- Ta4OsFe2Ir (R-3m, No. 166), -2.4% axial strain in the [0001] direction: PW91 net magnetic moment 0.45 μB per atom
- Sc3SiVO9 (P63): r2SCAN net magnetic moment 0.00 μB per atom
- Pr2CN2O2 (P-3m1): PBEsol net magnetic moment 0.57 μB per atom
- CoAg (P-6m2, No. 187): WC net magnetic moment 0.88 μB per atom
- Fe3PdN (Pm-3m, No. 221): PBE net magnetic moment 1.64 μB per atom
- Fe3PtB4 (Imm2, No. 44): PBEsol net magnetic moment 0.43 μB per atom
- Mn3AgN (P-4m2, No. 115), +2% equibiaxial strain in (001), other strain components zero: PBEsol net magnetic moment 0.00 μB per atom
- Sr2CuCrF9 (P21, No. 4): r2SCAN net magnetic moment 0.15 μB per atom
- monoclinic Cr3Se4 (C2/m), -2% uniaxial strain along [010]: MS2 net magnetic moment 1.41 μB per atom
- IrCoAl2 (P4/mmm), +2% uniaxial strain along [110], other dimensions held: rSCAN net magnetic moment 0.09 μB per atom
- CrVBi2 (P-3m1, No. 164): WC net magnetic moment 1.23 μB per atom
- neodymium cuprate (Nd2CuO4) (Fmmm, No. 69): HSE06 net magnetic moment 0.00 μB per atom
- FeRhPtAl (Pmmm): r2SCAN+rVV10 net magnetic moment 0.98 μB per atom
- vanadyl molybdate (VMoO5) (P4/n, No. 85): LDA net magnetic moment 0.00 μB per atom
- Sr2RuSnO6 (I4/m, No. 87), (100) biaxial strain, ε = -1%: PBE (remark: not the ground state) net magnetic moment 0.20 μB per atom
- Fe3Ni (Pm-3m, No. 221), fixed Fe3Pt cell: MS2 net magnetic moment 2.27 μB per atom
- Ca4Al2Mn2O11 (P4/mmm, No. 123): r2SCAN (remark: not the ground state) net magnetic moment 0.32 μB per atom
- VNbO4 (Cmmm, No. 65), +2% equibiaxial strain in (010), other strain components zero: PBE net magnetic moment 0.32 μB per atom
- V3Mn3Sn2 (Amm2, No. 38), +1.6% equibiaxial strain in (001), other strain components zero: PBEsol net magnetic moment 0.39 μB per atom
- RuCo (R-3m): PBEsol (remark: doubtful) net magnetic moment 0.53 μB per atom
- Fe5Co2Ni3 (P4/mmm, No. 123), +1.12% [001]/[110] shear strain: PBEsol net magnetic moment 1.74 μB per atom
- Ba3Cr2O7 (Cmce): r2SCAN net magnetic moment 0.00 μB per atom
- ZrMoCoSi2 (I-4m2, No. 119), (001) biaxial strain, ε = +0.5%: PBEsol net magnetic moment 0.18 μB per atom
- Hf2ZrVO8 (Cmmm), -3.6% biaxial strain in the (001) plane: HSE06 net magnetic moment 0.08 μB per atom